DFT results

When YbRhIn2 (Cmcm) is calculated with r2SCAN meta-GGA, the formation energy per atom is -0.7 eV/atom.
When Si2As2S (Cc) is calculated with HSE06 hybrid DFT, the calculated band gap is 2.0 eV.
We ran VASP (HSE06, coarse mesh) on AlIn₃Sb₄ (ε = −1.4%) and found that its radiative B coefficient is 1.52 10⁻¹⁰ cm³/s, its log10 of the phononless electron Auger coefficient is -28.51 cm⁶/s, its direct hole Auger coefficient Cp (log10) is -28.78 cm⁶/s and its height of the lowest X or L valley is 0.296 eV.
When a Mg₄La₃Ge₄(121) slab (Immm) is calculated with r2SCAN meta-GGA, the surface energy γ is 0.8 J m⁻².
When ThZrIr2Sb2 (P21/m) is calculated with HSE06 hybrid DFT, the calculated band gap is 0.0 eV.
We ran r2SCAN meta-GGA on Co₂ThP₂ (I4/mmm) and found that its magnetization M is 0.0 μ_B/atom.
When tin in silicon (001) under hydrogen at Δμ = −0.06 eV is calculated with our DFT code (LDA), the γ is 0.285 J m⁻², the phase-boundary distance is 0.029 eV and the energy of segregation is -0.158 eV.
When the (001) surface of Li2HfPtSb2 (P-4m2) is calculated with r²SCAN+rVV10, the vacuum work function is 3.4 eV.
We ran HSE06 hybrid DFT on TiGeO₄ (P2₁/c) and found that its calculated band gap is 3.2 eV.
We ran r2SCAN meta-GGA on Ir₃Sc₂Si₅ (C2/c) and found that its V/N is 16 Å³ per atom.
When an Al₃ZnAs₃I₂(010) slab (C222₁) is calculated with r²SCAN+rVV10, the semilocal ionization energy is 5.43 eV and the χ (semilocal DFT) is 3.24 eV.
We ran BEEF-vdW on Pa₂C₂BrCl (P4mm) and found that its theoretical density is 7.55 g/cm^3.